Calculations on Pd5CuIn2 (P4/mmm) with revTPSS yield a magnetic moment of 0.00 μB/atom.
With DFT (r2SCAN), we obtain for hexagonal ScZrN (#187) a magnetic moment of 0.00 μB/atom.
With DFT (r2SCAN), we obtain for hexagonal LaNi₂Rh₃ (#191) a magnetic moment of 0.00 μB/atom.
With r2SCAN+rVV10, we obtain for Ho3Rh2In4 (P-6) (remark: 4f moments left out) a magnetic moment of 0.00 μB/atom.
Calculations on orthorhombic Ni₅ZrO₄(BO₃)₂ (#62) with r2SCAN+U yield a magnetic moment of 0.00 μB/atom.
With r2SCAN+rVV10, we obtain for cubic Ag₄(SO₄)Te (#198) a magnetic moment of 0.00 μB/atom.
Calculations on tetragonal FeCo₄Ni₄ (#139) with DFT (r2SCAN) yield a magnetic moment of 1.42 μB/atom.
With r2SCAN+rVV10, we obtain for trigonal CdGe₂I₆ (#162) a magnetic moment of 0.00 μB/atom.
Calculations on monoclinic C₄H₆N₁₀ (#14) with hybrid DFT (HSE06) yield a magnetic moment of 0.00 μB/atom.
Calculations on hexagonal Pm₃Er (#194) with DFT (PBEsol) (remark: 4f moments left out) yield a magnetic moment of 0.00 μB/atom.
Calculations on Sr2ZnGe2OS6 (P-421m) with r2SCAN+rVV10 yield a magnetic moment of 0.00 μB/atom.
Calculations on tetragonal Pd₅ZnP (#123) with DFT (r2SCAN) yield a magnetic moment of 0.00 μB/atom.
Calculations on orthorhombic LiTaNb₂ (#65) with DFT (r2SCAN) yield a magnetic moment of 0.00 μB/atom.
Calculations on hexagonal Ti₄ZnN₂ (#194) with DFT (r2SCAN) (remark: the magnetic order is undecided) yield a magnetic moment of 0.00 μB/atom.
With hybrid DFT (HSE06), we obtain for rhombohedral MgHgO₂ (#166) a magnetic moment of 0.00 μB/atom.
With hybrid DFT (HSE06), we obtain for Zn2PI (I-42d) a magnetic moment of 0.00 μB/atom.
With hybrid DFT (HSE06), we obtain for monoclinic LiYSiO₄ (#14) a magnetic moment of 0.00 μB/atom.
Calculations on orthorhombic PbTi₂SnO₆ (#38) with DFT (r2SCAN) yield a magnetic moment of 0.00 μB/atom.
With DFT (r2SCAN), we obtain for orthorhombic Zr₆O₂N (#58) a magnetic moment of 0.00 μB/atom.
In experiments on TbV2Fe10 (ThMn12 type, I4/mmm), the saturation moment per atom is 0.609 μB (4.2 K). With DFT (r2SCAN), we obtain for orthorhombic TbV₂Fe₁₀ (#71) (remark: 4f moments left out) a magnetic moment of 1.52 μB/atom.
With DFT (r2SCAN), we obtain for trigonal Ba₂PdSn₆ (#164) a magnetic moment of 0.00 μB/atom.
Calculations on cubic Al₄Bi₃As (#215) with r2SCAN+rVV10 yield a magnetic moment of 0.00 μB/atom.
Calculations on trigonal MgAu₂Ga₂ (#164) with r2SCAN+rVV10 yield a magnetic moment of 0.00 μB/atom.
Calculations on trigonal CaZrTeO₆ (#149) with DFT (r2SCAN) yield a magnetic moment of 0.00 μB/atom.
Calculations on M'-YTaO4 (P2/c) with hybrid DFT (HSE06) yield a magnetic moment of 0.00 μB/atom.
With DFT (r2SCAN), we obtain for Hf2Ti2N3 (C2/m) a magnetic moment of 0.00 μB/atom.
Calculations on orthorhombic AgCdAlTe₃ (#20) with hybrid DFT (HSE06) yield a magnetic moment of 0.00 μB/atom.
Calculations on trigonal ZrTeS (#156) with rev-vdW-DF2 yield a magnetic moment of 0.00 μB/atom.
Calculations on cubic KNa₂Sb (#225) with r2SCAN+rVV10 yield a magnetic moment of 0.00 μB/atom.
With r2SCAN+rVV10, we obtain for tetragonal RbLaSe₄ (#125) a magnetic moment of 0.00 μB/atom.
With DFT (r2SCAN), we obtain for orthorhombic ScTi₃N₄ (#65) a magnetic moment of 0.00 μB/atom.
With HSEsol, we obtain for rhombohedral Mg₃Ge₉B₃₆C (#160) a magnetic moment of 0.00 μB/atom.